Calculated properties

Within B3LYP-D4/C-PCM, the first intermediate in the aqueous cleavage of the Si-Si bond of SiH(OH)-SiH2 in the ring SiH(OH)(SiH2)4 (a cluster model of amorphous silicon) by HF2⁻ (3 further explicit waters, etchant at 1 mol/L, associative path; at this point: adduct) is found to have a Si–Si distance to the leaving group of 2.351 angstrom, a length of the new Si-F bond of 1.896 angstrom and a new bond–leaving group bond angle of 85 °.